First-principles data

* K<sub>2</sub>Se<sub>2</sub>O<sub>7</sub> in C2/c: r²SCAN elastic constant (C44) 10.6 GPa, elastic constant (C55) 13.4 GPa, elastic constant (C66) 9.7 GPa, elastic constant (C15) -3.8 GPa, elastic constant (C25) -4.9 GPa, elastic constant (C35) 1.8 GPa
* LaMg<sub>4</sub>Ir<sub>2</sub> in P4<sub>2</sub>/mnm: r²SCAN interband ε2 (0.5 eV) 72, interband ε2 (0.75 eV) 43, interband ε2 (1 eV) 35, interband ε2 (1.25 eV) 38, interband ε2 (1.5 eV) 29, interband ε2 (2 eV) 20